crystal	space group	system	functional	remark	result
monoclinic aluminum indium selenide (AlInSe5)	Cc	-	PET-MAD-S 1.6+D3(BJ) (machine-learned potential)	-	bulk modulus B 19 GPa
monoclinic Fe2Co5Ni5 intermetallic	C2/m	neutral interstitial H, supercell size: 36 atoms, reference: pure elements	vdW-DF-cx	doubtful: it includes the strain energy of another functional's geometry	ΔEf -0.11 eV
Au3Sb2	P-3m1	(10-11) surface, 9.5 Å film	HSE06 hybrid DFT	-	work function φ 4.40 eV
beta1-Cu3Al	-	vanadium replacing Cu (next to 4 Al and 4 Cu), substituted fraction x = 1/24	PET-OMat-S (machine-learned potential)	-	ΔE_sub 0.95 eV
TiS2I2	-	vanadium replacing Ti in a sheet, substituted fraction x = 1/8	DFT (PBEsol)	-	electron affinity (EA) 4.99 eV
monoclinic ruthenium nickel aluminum germanide (Ru4NiAl2Ge3)	Cm	-	r2SCAN meta-GGA	-	cell volume per atom 13.2 Å³/atom
MgZn2-type ScTc2	-	neutral Tc vacancy (6-fold site), simulation box of 36 atoms	HSE06 hybrid DFT	-	density of states N(E) averaged over approximately EF ± 0.4 eV 0.695 states/eV per atom
monoclinic Y2Sc2BBr5	C2/m	Cl replacing Br (next to 3 Sc and 1 Y), substituted fraction x = 1/15	r2SCAN+rVV10	-	ΔE_sub -0.40 eV
tetragonal Nb6VPd intermetallic	I4/mmm	-	HSE06 hybrid DFT	doubtful: it includes the strain energy of another functional's geometry	formation energy from the elements -0.06 eV per atom
rhombohedral magnesium gallium aluminum oxide (Mg2GaAl3O8)	R3m	neutral Al-on-Mg antisite (4-fold site), simulation box of 56 atoms	DFT (PBEsol)	-	theoretical width of the largest electronic gap close to EF 3.498 eV; theoretical HOMO-LUMO gap 0.000 eV
tetragonal titanium nickel platinum germanide (Ti2NiPtGe2)	P-4m2	-	DFT-LDA	-	cell volume per atom 15.7 Å³/atom
rhombohedral V2CGe	R3m	neutral vanadium vacancy (site 1 of 2), supercell size: 28 atoms, reference: pure elements	r2SCAN+rVV10	doubtful: it includes the strain energy of another functional's geometry	ΔEf 2.87 eV